DFT results

Crystal  System  Functional  Remark  Principal ⁷⁵As hyperfine value (smallest in size) [MHz]  Principal ⁷⁵As hyperfine value (middle in size) [MHz]  Principal ⁷⁵As hyperfine value (largest in size) [MHz]
cubic AsGa  complex formed by a Ga-on-As antisite defect and a Ga-on-As antisite defect, charge 0, spin 1, about Cs symmetry, nucleus: As with 4 Ga at 2.45 to 2.47 Å, 3.98 Å from the atom with the most spin  HSE06 hybrid DFT  the ground state is unsure; the isotropic part lacks core polarization; in a test radical the isotropic part was over 25% off the all-electron value  2.81  3.80  31.4